First-principles data

Task: estimate the DFT (r2SCAN) result for rhombohedral As$_{2}$BaNa$_{4}$ [No. 166].
Answer: conduction-band effective mass 0.13 m₀

Task: estimate the DFT (PBEsol) result for LiAgC2 [P-6m2] (+1.5% biaxial strain in the (0001) plane).
Answer: hole effective mass (harmonic mean over directions) 1.324 m₀, strain energy per atom 0.244 meV atom⁻¹ and ⟨σ$_{∥}$⟩ (tension positive) 0.785 GPa

Q: What does PBEsol+DMFT give for r-Al$_{2}$Ti?
A: The largest long-lived d-shell local moment in the paramagnetic state is 0.086 Bohr magnetons, the max. instantaneous d moment is 1.651 Bohr magnetons and the mass enhancement m*/m is 1.148.

Q: What does DFT (PBEsol) give for Hf6RhPb2 [P-62m] (+2% uniaxial strain along [0001])?
A: The average volume per atom is 21.2 Å³ per atom.

Task: estimate the DFT (PBEsol) result for cubic BiTi [No. 198] (with the lattice vectors of ZrBi).
Answer: average nearest-neighbor distance ⟨d$_{NN}$⟩ 2.963 angstrom and avg. NN distance at the Ti site (13 neighbors) 3.290 angstrom

Task: estimate the DFT (r2SCAN) result for monoclinic PdPtSi$_{4}$V$_{6}$ [No. 6].
Answer: minimum distance from Pd to its nearest neighbors 2.486 angstrom and maximum first-shell bond length around palladium 2.956 angstrom

Task: estimate the v2-sregTM result for cubic GdO$_{3}$V [No. 221] (with the lattice vectors of PrVO$_{3}$) (remark: doubtful).
Answer: net spin moment 1.65 Bohr magnetons per atom

Task: estimate the MACE-MPA-0 (machine-learned potential) result for orthorhombic CrMoTa$_{4}$ [No. 38] (remark: without LO-TO splitting).
Answer: top zone-centre optical mode 238 1/cm